Simulation summary

r2SCAN+rVV10 predicts that Al₂ZnSiP₄ (Pc) has a theoretical bandgap energy of 1.67 eV.
anisotropic Eliashberg theory in PBEsol predicts that BiNa (P4/mmm) has a Tc obtained by solving the anisotropic Eliashberg equations of 4.2 K. Measurements on it find a superconducting temperature of 2.25 K (L1_0).
r2SCAN+rVV10 predicts that Be₂La (P6/mmm) has a density of 4.39 g/cm3, a cohesive energy per atom of 3.77 eV/atom and a Fermi-level density of states of 0.747 per eV per atom.
r2SCAN predicts that MoCa₂SrO₆ (R3) (nonmagnetic calculation) has a formation energy of -2.86 eV/atom.
anisotropic Eliashberg theory in PBEsol gives Sr2AgCd (Fm-3m) a Tc obtained by solving the anisotropic Eliashberg equations of 0.2 K.
r2SCAN predicts that LuPd2Pt (P4/mmm) has a net magnetic moment μ of 0.00 Bohr magnetons per atom.
r2SCAN+rVV10 predicts that Cu₂TlS₂ (I4/mmm) has a density of 7.01 g/cm3, a formation energy ΔEcp relative to the most competing phases of -19 meV per atom, a cohesive energy per atom of 3.71 eV/atom and a Fermi-level density of states of 0.50 per eV per atom.
HSE06+D3 gives K₂CN₂ (C2/m) a mean atomic volume of 17.2 Å³ per atom.